NiS(112̄0) deposited on MgF₂(100), lattice match 2 by r²SCAN+rVV10 -> shortest film–substrate distance 2.95 Å, interface dipole Δ -0.0574 eV
TiN(100) deposited on PtGeSe(010) by r²SCAN+rVV10 -> shortest film–substrate distance 2.65 Å, interface dipole Δ -2.44 eV